Simulation summary

formula, case, theory, remark, result
hydroxylated (101) face of α-cristobalite SiO2 with 4.9 OH nm⁻² present as single silanols, "band of the O-H stretch of weakly hydrogen-bonded OH bonded to Si (the lower in wavenumber of 2 such; 3 modes per cell) at the reacting site before the step O-H* + Hf(OiPr)4 → O-Hf(OiPr)3* + iPrOH, 1.6 nm² cell", rev-vdW-DF2, not checked against measurements, "integrated IR absorption intensity per cell, polarised along the surface normal 50 km/mol"
bare Ge(001)-2×1, "band of the antisymmetric P-H stretch of PH2 bonded to Ge (one mode per cell) at the reacting site after the step PH3(g) → PH2* + H* (at the two atoms of one dimer (bare Ge and bare Ge)), 2.6 nm² cell", DFT-PBEsol, "not checked against measurements; the product may have lower forms; rough, from few k-points", "infrared intensity per cell, sum of the two in-plane polarizations 4.0 km/mol"
"hydroxylated bixbyite In2O3(111), with 3.4 bridging OH per nm²", "band of the symmetric Hf-Cl stretch of Cl bonded to Hf (mixed with the antisymmetric In-O stretch of OH bonded to three In; one mode per cell) at the reacting site after the step O-H* + HfCl4 → O-HfCl3* + HCl, 1.8 nm² cell", DFT-PBEsol, "not checked against measurements; the product may have lower forms; less sure, as it couples to atoms that were held", "integrated IR absorption intensity per cell, polarised along the surface normal 8.5 km/mol"
β-Si3N4(0001) with 6.0 NH2/nm² and 6.0 NH/nm², "band of the rock of NH2 bonded to Si (mixed with the antisymmetric Si-N stretch of NH bonded to two Si; 3 modes per cell) at the reacting site before the step N-H* + Hf(OMe)4 → N-Hf(OMe)3* + MeOH, 1.5 nm² cell", rev-vdW-DF2, "not checked against measurements; less sure, as it couples to atoms that were held", "integrated IR absorption intensity per cell, polarised along the surface normal 5.5 km/mol"
otherwise pristine 2×1-reconstructed silicon (001) surface, "band of the bend of SnH bonded to three Si (2 modes per cell) at the reacting site before the step Cl* + H* → HCl(g) (at neighbouring atoms of two dimers in one row (Si-Cl and Sn-H)), 2.4 nm² cell", r²SCAN+rVV10, not checked against measurements, "integrated IR absorption intensity per cell, polarised along the surface normal 0.2 km/mol"
(10-10) surface of AlN with one NH2 group bonded to each outermost aluminum and one hydrogen atom to each outermost nitrogen, "band of the bend of NH bonded to Al and Hf (mixed with the bend of NH bonded to three Al; the higher in wavenumber of 2 such; one mode per cell) at the reacting site before the step N-H* + N-Hf(NH2)3* → (N)2Hf(NH2)2* + NH3 (earlier: HfCl4 binds at N-H and loses Cl as HCl, then NH3 replaces the grafted group's Cl with NH2, releasing HCl (three times)), 0.9 nm² cell", DFT-PBEsol, "not checked against measurements; another conformer than in r2SCAN+rVV10; rough, from few k-points", "infrared intensity per cell, sum of the two in-plane polarizations 220 km/mol"
clean W(110) surface, "band of the Mo-C stretch of C bonded to Mo and O (mixed with the skeletal bend at C bonded to Mo and O; 2 modes per cell) at the reacting site after the step Mo(CO)6 → Mo(CO)5* + CO*, 1.1 nm² cell", r²SCAN+rVV10, not checked against measurements; the product may have lower forms, "integrated IR absorption intensity per cell, polarised along the surface normal 3.6 km/mol"
bare hexagonal La2O3(0001), "band of the antisymmetric C-H stretch of CH3 bonded to Si (the higher in wavenumber of 2 such; one mode per cell) at the reacting site after the step SiMe3(NMe2) → SiMe3* + NMe2*, 1.2 nm² cell", DFT-PBEsol, "not checked against measurements; the product may have lower forms; rough, from few k-points", "infrared intensity per cell, sum of the two in-plane polarizations 1.7 km/mol"